Simulation summary

Compound & Symmetry & Case & Theory & Calculated direct band gap [eV] \\
\hline
Al$_3$NAs$_2$ & #119 & - & HSE06 & 0.995 \\
ordered Mg$_{0.5}$Zn$_{0.5}$S & #156 & +3% strain along [1$\bar{1}$00], no Poisson relaxation & RS-DDH & 3.939 \\